First-principles data

the gas-phase dissociative electron attachment e⁻ + As(NH2)3 → As(NH2)2⁻ + NH2
functional: r²SCAN-D4//ωB97X-D3(BJ)
remark: not checked against measurements
0 K thermochemical limit for the reaction: 2.30 eV

gas-phase ion-pair formation e⁻ + SiH2(NsBu2) → SiH(NsBu2)⁺ + H⁻ + e⁻
functional: r²SCAN-D4//ωB97X-D3(BJ)
remark: not checked against measurements
0 K thermochemical limit for the reaction: 8.89 eV

gas-phase electron-impact dissociative ionization e + MoSF4 → MoSF3⁺ + F + 2e
functional: PBE0-D3(BJ)//ωB97X-D3(BJ)
remark: not checked against measurements
0 K thermochemical limit for the reaction: 12.89 eV

the gas-phase dissociative ionization e⁻ + GeHEt → GeH + C2H5⁺ + 2 e⁻
functional: B2GP-PLYP-D3(BJ)//ωB97X-D3(BJ)
remark: not checked against measurements
0 K thermochemical limit for the reaction: 10.60 eV

gas-phase dissociative ionization e⁻ + GeCl2(OEt) → GeCl2 + OEt⁺ (rearranged) + 2 e⁻
functional: PBE0-D3(BJ)//ωB97X-D3(BJ)
remark: not checked against measurements
0 K thermochemical limit for the reaction: 8.02 eV

the gas-phase ion-pair formation e⁻ + Et2O → CH3CH2OCH2⁺ + CH3⁻ + e⁻, parent molecule: diethyl ether
functional: B2GP-PLYP-D3(BJ)//ωB97X-D3(BJ)
remark: not checked against measurements
0 K thermochemical limit for the reaction: 10.36 eV

the gas-phase dissociative electron attachment e⁻ + RuCl → Ru + Cl⁻
functional: CCSD(T)//ωB97X-D3(BJ)
remark: not checked against measurements; includes a large, rough spin-orbit shift; an atom's spin-orbit lowering may be too small
0 K thermochemical limit for the reaction: 0.12 eV

gas-phase electron-impact dissociative ionization e + SiHFCl2 → SiHCl2⁺ + F + 2e
functional: r²SCAN-D4//ωB97X-D3(BJ)
remark: not checked against measurements
0 K thermochemical limit for the reaction: 14.40 eV

reaction SiCl2(NH2)(g) + e⁻ → SiCl(NH2)⁺(g) + Cl⁻(g) + e⁻
functional: CCSD(T)//ωB97X-D3(BJ)
remark: not checked against measurements
0 K thermochemical limit for the reaction: 8.12 eV

gas-phase ion-pair process e⁻ + C2F5Br → CF2Br⁺ + CF3⁻ + e⁻, parent molecule: bromopentafluoroethane
functional: ωB97M-V//ωB97X-D3(BJ)
remark: not checked against measurements
0 K thermochemical limit for the reaction: 10.42 eV

gas-phase dissociative electron attachment e⁻ + GeMeBr3 → GeMeBr2 + Br⁻
functional: r²SCAN-D4//ωB97X-D3(BJ)
remark: not checked against measurements
0 K thermochemical limit for the reaction: -0.03 eV

gas-phase dissociative electron attachment e⁻ + Si(nPr)F3 → SiF3 + nPr⁻
functional: ωB97M-V//ωB97X-D3(BJ)
remark: not checked against measurements
0 K thermochemical limit for the reaction: 4.34 eV

the gas-phase dissociative electron attachment e⁻ + SnMe(CF3) → Sn(CF3) + CH3⁻
functional: r²SCAN-D4//ωB97X-D3(BJ)
remark: not checked against measurements
0 K thermochemical limit for the reaction: 2.36 eV

gas-phase ion-pair formation e⁻ + Ta(NEt)Cl3 → Ta(NEt)Cl2⁺ + Cl⁻ + e⁻
functional: B2GP-PLYP-D3(BJ)//ωB97X-D3(BJ)
remark: not checked against measurements
0 K thermochemical limit for the reaction: 9.11 eV

gas-phase dissociative ionization e⁻ + Zn(allyl)Me → ZnMe⁺ + allyl + 2 e⁻
functional: B2GP-PLYP-D3(BJ)//ωB97X-D3(BJ)
remark: not checked against measurements
0 K thermochemical limit for the reaction: 9.67 eV

the gas-phase ion-pair formation e⁻ + HfF4(OMe2) → HfF3(OMe2)⁺ + F⁻ + e⁻
functional: PBE0-D3(BJ)//ωB97X-D3(BJ)
remark: not checked against measurements
0 K thermochemical limit for the reaction: 9.23 eV

the gas-phase dissociative electron attachment e⁻ + MoO2Cl(NEt2) → MoO2Cl⁻ + NEt2
functional: PBE0-D3(BJ)//ωB97X-D3(BJ)
remark: not checked against measurements; a ground state's spin is unsure
0 K thermochemical limit for the reaction: 1.15 eV

the gas-phase dissociative ionization e⁻ + SF6 → SF5⁺ + F + 2 e⁻
functional: B2GP-PLYP-D3(BJ)//ωB97X-D3(BJ)
remark: not checked against measurements
0 K thermochemical limit for the reaction: 13.94 eV

dissociative ionization of gaseous GeH3(NH2) by electron impact to give GeH3 + NH2⁺ + 2 e⁻
functional: B2GP-PLYP-D3(BJ)//ωB97X-D3(BJ)
remark: not checked against measurements
0 K thermochemical limit for the reaction: 14.62 eV

dissociative electron capture by gaseous GaH2F to give GaH2⁻ and atomic fluorine
functional: r²SCAN-D4//ωB97X-D3(BJ)
remark: not checked against measurements
0 K thermochemical limit for the reaction: 4.52 eV

gas-phase dissociative electron attachment e⁻ + Si(iPr)Cl3 → Si(iPr)Cl2 + Cl⁻
functional: ωB97M-V//ωB97X-D3(BJ)
remark: not checked against measurements
0 K thermochemical limit for the reaction: 1.30 eV

gas-phase dissociative electron attachment e⁻ + ZnH(NHtBu) → ZnH + NHtBu⁻
functional: PBE0-D3(BJ)//ωB97X-D3(BJ)
remark: not checked against measurements
0 K thermochemical limit for the reaction: 2.59 eV

gas-phase dissociative electron attachment e⁻ + InH(NMe2)2 → InH(NMe2)⁻ + NMe2
functional: PBE0-D3(BJ)//ωB97X-D3(BJ)
remark: not checked against measurements
0 K thermochemical limit for the reaction: 0.73 eV

the gas-phase ion-pair formation e⁻ + HfCpBr → HfCp⁺ + Br⁻ + e⁻
functional: CCSD(T)//ωB97X-D3(BJ)
remark: not checked against measurements; a ground state's spin is unsure
0 K thermochemical limit for the reaction: 7.55 eV

the gas-phase dissociative ionization e⁻ + ZnCl2(NH3) → ZnCl(NH3)⁺ + Cl + 2 e⁻
functional: PBE0-D3(BJ)//ωB97X-D3(BJ)
remark: not checked against measurements
0 K thermochemical limit for the reaction: 10.71 eV

the gas-phase ion-pair formation e⁻ + P2H4 → PH2PH⁺ + H⁻ + e⁻, parent molecule: diphosphane
functional: CCSD(T)//ωB97X-D3(BJ)
remark: not checked against measurements
0 K thermochemical limit for the reaction: 10.46 eV

gas-phase dissociative ionization e⁻ + NMe2Pr → (CH3)2NCHCH2CH3⁺ + H + 2 e⁻, parent molecule: N,N-dimethylpropylamine
functional: r²SCAN-D4//ωB97X-D3(BJ)
0 K thermochemical limit for the reaction: 8.82 eV

the gas-phase dissociative ionization e⁻ + HfCp(NMe2) → HfCp⁺ + NMe2 + 2 e⁻
functional: r²SCAN-D4//ωB97X-D3(BJ)
remark: not checked against measurements; a ground state's spin is unsure
0 K thermochemical limit for the reaction: 9.66 eV

gas-phase dissociative ionization e⁻ + Te(OH)(OiPr) → Te(OH)⁺ + OiPr + 2 e⁻
functional: CCSD(T)//ωB97X-D3(BJ)
remark: not checked against measurements
0 K thermochemical limit for the reaction: 11.14 eV

the gas-phase dissociative ionization e⁻ + CF3CHFCF3 → i-C3F7⁺ + H + 2 e⁻, parent molecule: 1,1,1,2,3,3,3-heptafluoropropane
functional: PBE0-D3(BJ)//ωB97X-D3(BJ)
0 K thermochemical limit for the reaction: 14.18 eV

gas-phase ion-pair formation e⁻ + GaMe2(PH3) → GaMe(PH3)⁺ + CH3⁻ + e⁻
functional: ωB97M-V//ωB97X-D3(BJ)
remark: not checked against measurements
0 K thermochemical limit for the reaction: 8.44 eV

dissociative electron capture by Rh(SiH3)(CO)4 in the gas phase giving Rh(CO)4 + SiH3⁻
functional: r²SCAN-D4//ωB97X-D3(BJ)
remark: not checked against measurements
0 K thermochemical limit for the reaction: 1.27 eV